Computed values

r2SCAN+rVV10 on rescaled rev-vdW-DF2 geometries run on inward diffusion of oxygen at the Al-terminated (110) face of γ-TiAl, indices of the four-atom cell, the most weakly bound atom of an adsorbed layer of 10.2 O atoms/nm² (7 per cell), with the others left on the surface, from its most stable site on the surface to that up to 2.15 Å deep (remark: not checked against measurements; the slab may have a lower magnetic state; the saddle leads to a state with another adatom moved) finished: overall barrier (without zero-point energy) = 1.03 eV
HSE06//r2SCAN+rVV10 run on Ge(100)-(2×1):Cl (one Cl per dimer atom) with 1.6 O per nm² adsorbed, reaction H2O(g) → O(surface) + H2(g), periodic surface cell, 1.28 nm² in area (remark: r2SCAN+rVV10 missed its lab check on metals; a rebuilt layer, which a real surface needn't reach) finished: mean reaction energy (from zero up to this coverage) = 0.30 eV
DD-r2SCAN run on o-HfO₂ in Pca2₁, fluorine–yttrium complex (F_O–Y_Hf), lowest-energy configuration for each charge state (remark: the supercell may bias an open shell's anisotropy; not checked against measurements) finished: lowest principal value of the elastic dipole (positive if it expands the crystal) (charge +1, Fermi level at the valence band top) = 5.3 eV, middle principal value of the elastic dipole (positive if it expands the crystal) (charge +1, Fermi level at the valence band top) = 10.6 eV, highest principal value of the elastic dipole (positive if it expands the crystal) (charge +1, Fermi level at the valence band top) = 16.0 eV
RPBE run on diffusion of the pair of substitutional P and a vacancy on Si sites along the Σ5 (310)[001] symmetric tilt grain boundary in fluorite CoSi2 (remark: not checked against measurements; a path might leave an antisite behind; a lower path may exist) finished: migration barrier (along [001]) = 2.01 eV, migration barrier in the easiest direction minus the bulk's = 0.24 eV, migration barrier in the easiest direction minus the bulk's, plus the segregation energy = -1.36 eV
HSE06 on r2SCAN+rVV10 geometries run on a free-standing (001) film of 6 cation layers cut from monoclinic (P21/c) Hf0.5Zr0.5O2, Hf and Zr in alternate planes, with 1 × (3 O replaced by 2 N) on each face per 27 Å² cell (remark: not checked against measurements) finished: magnitude of the difference between its faces' vacuum levels = 0.05 eV
DFT (r2SCAN) run on Cr solute at the (101̄1)[12̄10] symmetrical tilt grain boundary in hcp Ru, 0.66 nm² per solute atom (remark: this method missed its lab check) finished: segregation energy from a substitutional site in bulk Ru (negative if bound) (most stable site) = -0.22 eV
B3LYP-D4/C-PCM run on second transition state in the aqueous cleavage of the Ge-Ge bond of Ge(GeH3)(OH)2-GeH3 (a cluster model of germanium) by HF, 1 further explicit water, etchant at 1 mol/L, direct path with no adduct; at this point: H transfer finished: Ge-Ge distance (bond to the leaving group) = 4.396 Å, magnitude of the imaginary frequency = 203 cm-1
DFT (r2SCAN) run on trigonal Al₃Pd₂ in P3̄m1, isolated [21̄1̄0] nanowire with a diameter of 1.2 nm, made, 30 atoms per unit cell, composition Al₁₈Pd₁₂ (remark: this method missed its lab check on elements' work functions) finished: work function = 4.34 eV
r2SCAN+rVV10 run on shorted metal-ferroelectric-metal structure of Pca2_1 HfO₂(111) with Ru(0001) as top and bottom electrodes, 6 cation planes thick, hcp Ru strained to fit the film, abrupt single-domain model, polarization counted from cubic fluorite, with 1/2 O removed and 1/2 F added for each outermost cation at its top interface, polarized away from the top interface (remark: not checked against measurements) finished: out-of-plane polarization in the film's middle as a share of the bulk's = 113 %
DFT (r2SCAN) run on amorphous In-Ga-Zn oxide (In:Ga:Zn = 3:2:1), O atom (bonded to 2 In and 1 Ga; 3.55 Å from the defect) at an O vacancy (charge 0; the missing O was bonded to 2 In, 1 Ga and 1 Zn; nearest metals Ga at 1.5 Å, In at 2.1 Å, In at 2.6 Å, Zn at 2.9 Å and Zn at 3.0 Å) (remark: not checked against measurements; a learned potential made the glass; with the core hole its sign may differ) finished: initial-state O 1s binding-energy shift (relative to its element's mean in the defect-free film) = 0.08 eV, initial-state O 1s binding-energy shift (relative to the same atom without the defect) = -0.02 eV
r2SCAN+rVV10 on r2SCAN geometries run on an extra Ir atom in amorphous La2Hf2O7, charge 0, mean over cells (remark: not checked against measurements; a learned potential made the glass) finished: barrier to migrate 10 Å from its lowest site = 2.15 eV
rev-vdW-DF2 on r2SCAN+rVV10 geometries run on amorphous InGaZnO4, reaction Ga-O + NH3 → Ga-NH2 + H-O of one molecule with one Ga-O bond, at one 2 Å bond picked for a low transition state, with the attacked Ga bonded to 5 O, and the leaving O to 2 Ga and 2 In at angles of 93°, 100° and 121° to the bond (remark: not checked against measurements; a learned potential made the glass; other bonds change too; the search is unsure in glasses with a metal) finished: energy of the molecule beside the bond before it reacts (relative to the free gas and the empty glass) = -0.61 eV